According to DFT (LDA), ordered Ti0.75Zr0.25Ru (Pmmm) has a theoretical bandgap energy of 0.00 eV. At the GW (G0W0 from r2SCAN) level, BaSrAlGa3O8 (P3) shows a theoretical bandgap energy of 5.56 eV. According to hybrid DFT (HSE06), L12 SnPd3 ((110) plane strained biaxially by +3%) has a theoretical bandgap energy of 0.00 eV. According to DFT-PBEsol, Ga2IrRuLu (I-4m2) has a theoretical bandgap energy of 0.00 eV.